DFT results

PET-OMat-S (machine-learned potential) gives ordered Zr0.5Ti0.5Si0.5Ge0.5 (#25) (-1.5% strain applied along the [100] axis) an energy relative to the unstrained cell of -0.491 meV/atom and a uniaxial stress, positive in tension of -0.278 GPa. GGA-PBEsol predicts that Ga3Al3As5Sb (P3m1) (+2% biaxial strain in the (0001) plane, other dimensions held) has a lowest optical phonon at the zone centre (negative if imaginary) of 37.37 cm⁻¹.